Task: estimate the r²SCAN result for magnesium calcium zinc selenide (MgCaZn3Se5) (Imm2, orthorhombic) (remark: without LO-TO splitting).
Answer: highest Γ-point phonon frequency 329 cm-1

Q: What does SevenNet-0 (machine-learned potential) give for bismuth aluminum gallium oxide (Bi4Al3GaO12) (P-1, triclinic) (keeping the Y4Al3GaO12 lattice)?
A: The min. optical phonon freq. at Γ (imag. as negative) is 60.47 cm-1.

Q: What does r2SCAN+rVV10 give for Mg2AuGa3 (Pmm2)?
A: The E_f is -0.2 eV per atom.

Q: What does r²SCAN give for SrCaTi2SnO8 (Cm, monoclinic)?
A: The frequency of the highest optical mode at Γ in the computed cell is 682.7 cm-1.

Task: estimate the rVV10 result for Ge2O3 (R-3, rhombohedral).
Answer: hole effective mass (harmonic mean over directions) 1.003 mₑ, Voigt–Reuss–Hill shear modulus 26.38 GPa, modulus of elasticity (Hill average) 67.12 GPa, C11 198.2 GPa and C12 66.10 GPa

Task: estimate the r²SCAN result for LiZnSO4F (C2/c, monoclinic).
Answer: average electron effective mass 0.53 mₑ

Task: estimate the HSE result for Ca2HfZrAs4 (P2/m) (on the lattice of Ca2HfZrP4).
Answer: min. optical phonon freq. at Γ (imag. as negative) 90.65 cm-1

Task: estimate the rVV10 result for HfVSe3Te (P3m1, trigonal) (keeping the HfSnSe3Te lattice) (remark: without LO-TO splitting).
Answer: highest Γ-point phonon frequency 190 cm-1

Task: estimate the HSE result for magnesium yttrium selenide (MgY4Se7) (Cm, monoclinic).
Answer: calculated minimum direct energy gap 1.930 eV

Q: What does PBEsol0 give for Pb2Sn2SeTe3 (R3m, rhombohedral)?
A: The calculated electronic band gap is 1.0 eV.

Q: What does GGA-PBEsol give for beryllium mercury telluride (Be3HgTe4) (P-43m, cubic) (ε_biax = +1.5% in the (110) plane) (remark: doubtful)?
A: The average ε_∞ is 9.329 and the long-wavelength refractive index n_∞ averaged over polarisation directions is 3.054.

Task: estimate the r2SCAN+rVV10 result for Ti5Ir (Cmmm).
Answer: E_f -0.4 eV per atom